Simulation summary

r2SCAN + spin-orbit coupling run on AgNbO3 (Pm-3m), electrons finished: Seebeck coefficient at 300 K (doping 1e+18 per cm³) = -577 μV/K, Seebeck coefficient at 300 K (doping 1e+19 per cm³) = -380 μV/K, Seebeck coefficient at 300 K (doping 1e+20 per cm³) = -196 μV/K, Seebeck coefficient at 300 K (doping 1e+21 per cm³) = -63 μV/K
r2SCAN + spin-orbit coupling run on AuSr2As (Fm-3m, #225), conduction electrons (remark: The undoped crystal's own electrons and holes change the coefficient by 10 μV/K or more up to 10¹⁸ per cm³ at 600 K and up to 10¹⁹ at 900 K, and the second set's often at heavier doping and lower temperature too. Those values hang on the gap, and on giving electrons and holes the same relaxation time. r2SCAN usually makes a gap too narrow. HSE06 gives these bands a gap of 0.72 eV) finished: Seebeck coefficient at 300 K (doping 1e+18 per cm³) = -510 μV/K, Seebeck coefficient at 300 K (doping 1e+19 per cm³) = -315 μV/K, Seebeck coefficient at 300 K (doping 1e+20 per cm³) = -142 μV/K, Seebeck coefficient at 300 K (doping 1e+21 per cm³) = -50 μV/K
HSE06 + spin-orbit coupling run on RuScP (P-62m, #189), p-type conduction finished: Seebeck coefficient at 300 K (doping 1e+18 per cm³) = -2 μV/K, Seebeck coefficient at 300 K (doping 1e+19 per cm³) = -2 μV/K, Seebeck coefficient at 300 K (doping 1e+20 per cm³) = -2 μV/K, Seebeck coefficient at 300 K (doping 1e+21 per cm³) = -3 μV/K
HSE06 + spin-orbit coupling run on Ag6SbAsS6 (R3, #146), p-type conduction finished: Seebeck coefficient at 300 K (doping 1e+18 per cm³) = 419 μV/K, Seebeck coefficient at 300 K (doping 1e+19 per cm³) = 227 μV/K, Seebeck coefficient at 300 K (doping 1e+20 per cm³) = 76 μV/K
r2SCAN + spin-orbit coupling run on olivine-type GaYCaO4 (Pnma, #62), p-type conduction finished: Seebeck coefficient at 300 K (doping 1e+18 per cm³) = 730 μV/K, Seebeck coefficient at 300 K (doping 1e+19 per cm³) = 532 μV/K, Seebeck coefficient at 300 K (doping 1e+20 per cm³) = 334 μV/K, Seebeck coefficient at 300 K (doping 1e+21 per cm³) = 142 μV/K
HSE06 + spin-orbit coupling run on vlodavetsite (Ca2Al(SO4)2ClF2·4H2O), p-type conduction (remark: The holes are so heavy that they may hop rather than move in bands, which the calculation assumes) finished: Seebeck coefficient at 300 K (doping 1e+18 per cm³) = 754 μV/K, Seebeck coefficient at 300 K (doping 1e+19 per cm³) = 556 μV/K, Seebeck coefficient at 300 K (doping 1e+20 per cm³) = 357 μV/K, Seebeck coefficient at 300 K (doping 1e+21 per cm³) = 160 μV/K
HSE06 + spin-orbit coupling run on β-strontium carbodiimide, conduction electrons finished: Seebeck coefficient at 300 K (doping 1e+18 per cm³) = -425 μV/K, Seebeck coefficient at 300 K (doping 1e+19 per cm³) = -232 μV/K, Seebeck coefficient at 300 K (doping 1e+20 per cm³) = -79 μV/K
r2SCAN + spin-orbit coupling run on BeLiBO3 (P-1, #2), p-type conduction (remark: The holes are so heavy that they may hop rather than move in bands, which the calculation assumes) finished: Seebeck coefficient at 300 K (doping 1e+18 per cm³) = 787 μV/K, Seebeck coefficient at 300 K (doping 1e+19 per cm³) = 588 μV/K, Seebeck coefficient at 300 K (doping 1e+20 per cm³) = 390 μV/K, Seebeck coefficient at 300 K (doping 1e+21 per cm³) = 196 μV/K
HSE06 + spin-orbit coupling run on AgLa5Se8 (I-4, #82), p-type conduction finished: Seebeck coefficient at 300 K (doping 1e+18 per cm³) = 631 μV/K, Seebeck coefficient at 300 K (doping 1e+19 per cm³) = 433 μV/K, Seebeck coefficient at 300 K (doping 1e+20 per cm³) = 240 μV/K, Seebeck coefficient at 300 K (doping 1e+21 per cm³) = 71 μV/K
HSE06 + spin-orbit coupling run on ordered In0.5Al0.5P (P-4m2, #115), conduction electrons finished: Seebeck coefficient at 300 K (doping 1e+18 per cm³) = -414 μV/K, Seebeck coefficient at 300 K (doping 1e+19 per cm³) = -232 μV/K, Seebeck coefficient at 300 K (doping 1e+20 per cm³) = -108 μV/K, Seebeck coefficient at 300 K (doping 1e+21 per cm³) = -39 μV/K
HSE06 + spin-orbit coupling run on PdCa2BaO5 (Immm, #71), conduction electrons finished: Seebeck coefficient at 300 K (doping 1e+18 per cm³) = -465 μV/K, Seebeck coefficient at 300 K (doping 1e+19 per cm³) = -274 μV/K, Seebeck coefficient at 300 K (doping 1e+20 per cm³) = -130 μV/K, Seebeck coefficient at 300 K (doping 1e+21 per cm³) = -45 μV/K
HSE06 + spin-orbit coupling run on BaPdP2O8 (C2/m, #12), conduction electrons finished: Seebeck coefficient at 300 K (doping 1e+18 per cm³) = -681 μV/K, Seebeck coefficient at 300 K (doping 1e+19 per cm³) = -483 μV/K, Seebeck coefficient at 300 K (doping 1e+20 per cm³) = -288 μV/K, Seebeck coefficient at 300 K (doping 1e+21 per cm³) = -114 μV/K
HSE06 + spin-orbit coupling run on cubic spinel indium zinc sulfide, p-type conduction finished: Seebeck coefficient at 300 K (doping 1e+18 per cm³) = 742 μV/K, Seebeck coefficient at 300 K (doping 1e+19 per cm³) = 543 μV/K, Seebeck coefficient at 300 K (doping 1e+20 per cm³) = 345 μV/K, Seebeck coefficient at 300 K (doping 1e+21 per cm³) = 150 μV/K
HSE06 + spin-orbit coupling run on MoSr3O6 (P2_1/c, #14), p-type conduction (remark: The holes are so heavy that they may hop rather than move in bands, which the calculation assumes) finished: Seebeck coefficient at 300 K (doping 1e+18 per cm³) = 773 μV/K, Seebeck coefficient at 300 K (doping 1e+19 per cm³) = 574 μV/K, Seebeck coefficient at 300 K (doping 1e+20 per cm³) = 376 μV/K, Seebeck coefficient at 300 K (doping 1e+21 per cm³) = 178 μV/K
HSE06 + spin-orbit coupling run on tantalum monoboride (Cmcm, #63), p-type conduction finished: Seebeck coefficient at 300 K (doping 1e+18 per cm³) = -13 μV/K, Seebeck coefficient at 300 K (doping 1e+19 per cm³) = -13 μV/K, Seebeck coefficient at 300 K (doping 1e+20 per cm³) = -13 μV/K, Seebeck coefficient at 300 K (doping 1e+21 per cm³) = -13 μV/K
r2SCAN + spin-orbit coupling run on AuCdRbS2 (Pcca, #54), p-type conduction finished: Seebeck coefficient at 300 K (doping 1e+18 per cm³) = 499 μV/K, Seebeck coefficient at 300 K (doping 1e+19 per cm³) = 304 μV/K, Seebeck coefficient at 300 K (doping 1e+20 per cm³) = 130 μV/K, Seebeck coefficient at 300 K (doping 1e+21 per cm³) = 44 μV/K
HSE06 + spin-orbit coupling run on Ag3SeO3F3 (R3, #146), conduction electrons finished: Seebeck coefficient at 300 K (doping 1e+18 per cm³) = -374 μV/K, Seebeck coefficient at 300 K (doping 1e+19 per cm³) = -184 μV/K, Seebeck coefficient at 300 K (doping 1e+20 per cm³) = -59 μV/K
r2SCAN + spin-orbit coupling run on cubic zirconium pyrovanadate (Pa-3, #205), conduction electrons finished: Seebeck coefficient at 300 K (doping 1e+18 per cm³) = -579 μV/K, Seebeck coefficient at 300 K (doping 1e+19 per cm³) = -382 μV/K, Seebeck coefficient at 300 K (doping 1e+20 per cm³) = -194 μV/K, Seebeck coefficient at 300 K (doping 1e+21 per cm³) = -62 μV/K
HSE06 + spin-orbit coupling run on double perovskite UMgBa2O6, p-type conduction (remark: The holes are so heavy that they may hop rather than move in bands, which the calculation assumes) finished: Seebeck coefficient at 300 K (doping 1e+18 per cm³) = 822 μV/K, Seebeck coefficient at 300 K (doping 1e+19 per cm³) = 624 μV/K, Seebeck coefficient at 300 K (doping 1e+20 per cm³) = 425 μV/K, Seebeck coefficient at 300 K (doping 1e+21 per cm³) = 222 μV/K
r2SCAN + spin-orbit coupling run on CdGaSbTe (R3m), electrons (remark: The undoped crystal's own electrons and holes change the coefficient by 10 μV/K or more up to 10¹⁸ per cm³ at 600 K and up to 10¹⁸ at 900 K, and the second set's often at heavier doping and lower temperature too. Those values hang on the gap, and on giving electrons and holes the same relaxation time. r2SCAN usually makes a gap too narrow. HSE06 gives these bands a gap of 0.41 eV) finished: Seebeck coefficient at 300 K (doping 1e+18 per cm³) = -97 μV/K, Seebeck coefficient at 300 K (doping 1e+19 per cm³) = -45 μV/K
r2SCAN + spin-orbit coupling run on VSnAgO5 (C2/c, #15), conduction electrons finished: Seebeck coefficient at 300 K (doping 1e+18 per cm³) = -528 μV/K, Seebeck coefficient at 300 K (doping 1e+19 per cm³) = -332 μV/K, Seebeck coefficient at 300 K (doping 1e+20 per cm³) = -150 μV/K, Seebeck coefficient at 300 K (doping 1e+21 per cm³) = -40 μV/K
HSE06 + spin-orbit coupling run on AlMgY (P-62m, #189), conduction electrons finished: Seebeck coefficient at 300 K (doping 1e+18 per cm³) = -10 μV/K, Seebeck coefficient at 300 K (doping 1e+19 per cm³) = -10 μV/K, Seebeck coefficient at 300 K (doping 1e+20 per cm³) = -10 μV/K, Seebeck coefficient at 300 K (doping 1e+21 per cm³) = -17 μV/K
r2SCAN + spin-orbit coupling run on Ag2In2SeS3 (C2), holes (remark: The undoped crystal's own electrons and holes change the coefficient by 10 μV/K or more up to 10¹⁹ per cm³ at 900 K, and the second set's often at heavier doping and lower temperature too. Those values hang on the gap, and on giving electrons and holes the same relaxation time. r2SCAN usually makes a gap too narrow. HSE06 gives these bands a gap of 1.36 eV) finished: Seebeck coefficient at 300 K (doping 1e+18 per cm³) = 478 μV/K, Seebeck coefficient at 300 K (doping 1e+19 per cm³) = 290 μV/K, Seebeck coefficient at 300 K (doping 1e+20 per cm³) = 146 μV/K, Seebeck coefficient at 300 K (doping 1e+21 per cm³) = 67 μV/K
HSE06 + spin-orbit coupling run on zinc nitride fluoride (Pna2_1, #33), p-type conduction finished: Seebeck coefficient at 300 K (doping 1e+18 per cm³) = 722 μV/K, Seebeck coefficient at 300 K (doping 1e+19 per cm³) = 523 μV/K, Seebeck coefficient at 300 K (doping 1e+20 per cm³) = 325 μV/K, Seebeck coefficient at 300 K (doping 1e+21 per cm³) = 134 μV/K